Computed values

| Crystal | Symmetry | System | Theory | Remark | Result |
|---|---|---|---|---|---|
| monoclinic potassium lithium tin selenide K₂Li₂SnSe₄ | C2/m, monoclinic | - | DFT (PBEsol) | - | average electron effective mass 0.16 mₑ |
| Pt3Ag2Cu | P-3m1 | +2% uniaxial strain along [11-20], other dimensions held | EAM (force field) | - | lowest zone-centre optic mode frequency (negative when imaginary) 29.91 cm⁻¹ |
| tetragonal calcium lanthanum iron carbide Ca₃LaFe₄C₄ | I4mm, tetragonal | -1% biaxial strain in the (100) plane | HISS | - | DOS within ~0.4 eV of EF 0.315 states/eV per atom; strain energy 2.123 meV/atom; mean in-plane stress σ∥ (positive = tensile) -2.163 GPa |
| hexagonal francium aluminum telluride FrAlTe₂ | P6₃/mmc, hexagonal | - | DFT (PBEsol) | without LO-TO splitting | maximum zone-center phonon frequency (no LO-TO splitting) 300 cm⁻¹ |
| orthorhombic magnesium cadmium zinc oxide MgCdZn₂O₄ | Cmmm, orthorhombic | +2.25% shear strain between [010] and [001] | N12 | - | calculated smallest direct gap 1.302 eV |
| monoclinic Ba₂Mg₂TeSe₃ | Pm, monoclinic | - | DFT (PBEsol) | - | K0 45 GPa |
| ScPtNiCu | Pmmm | - | DFT (PBEsol) | - | K0 174 GPa |
| orthorhombic SrCu₂GaSn intermetallic | Imm2, orthorhombic | - | PET-MAD-S 1.6 (machine-learned potential) | without LO-TO splitting | maximum zone-center phonon frequency (no LO-TO splitting) 202 cm⁻¹ |